Compound & Space group & Case & Method & Remark & Result \\
\hline
Ge2AlTaO6 & R-3m & - & DFT-PBEsol & - & lowest zone-centre optic mode frequency (negative when imaginary) -93.06 cm-1; average ε$_∞$ 5.787; directionally averaged long-wavelength refractive index 2.406; birefringence (n$_e$ − n$_o$) -0.484 \\
AlIn$_3$S$_6$ & Cm, #8 & under +1.2% shear between [100] and [010] & CHGNet 0.3.0+D3(BJ) (machine-learned potential) & doubtful: the cells may differ in a second way, such as a distortion that only some of them made, so their differences needn't come from the stated change & lowest zone-centre optic mode frequency (negative when imaginary) 19.52 cm-1 \\
GaIn$_6$N$_8$Sc & P3m1, #156 & - & DFT-r2SCAN & - & lowest zone-centre optic mode frequency (negative when imaginary) 39.01 cm-1; κ$_l$,avg (300 K) 43.99 W m⁻¹ K⁻¹; lattice contribution to the thermal conductivity normal to the c axis at 300 K 53.40 W m⁻¹ K⁻¹; c-axis phonon thermal conductivity κ$_{ph}$ at T = 300 K 25.17 W m⁻¹ K⁻¹; isotopically pure lattice thermal conductivity κ$_{pure}$ at 300 K, averaged over x, y and z 44.43 W m⁻¹ K⁻¹ \\
Ca$_8$GeP$_2$Sn & I4/mmm, #139 & - & DFT-PBEsol & - & lowest zone-centre optic mode frequency (negative when imaginary) 76.64 cm-1 \\
2H-S$_2$Ta & - & - & rVV10 & - & lowest zone-centre optic mode frequency (negative when imaginary) 24.96 cm-1 \\
AlInRaTe$_4$ & I222, #23 & -1.2% uniaxial strain parallel to [100] & PET-MAD-S 1.6 (machine-learned potential) & - & lowest zone-centre optic mode frequency (negative when imaginary) 19.34 cm-1 \\
CoRhTa & C2/m, #12 & -1% biaxial strain parallel to (001) & PET-OMat-S (machine-learned potential) & - & lowest zone-centre optic mode frequency (negative when imaginary) 104.8 cm-1 \\
L12 Pd$_3$Sn & Pm-3m, #221 & - & vdW-DF3-opt1 & - & lowest zone-centre optic mode frequency (negative when imaginary) 112.6 cm-1 \\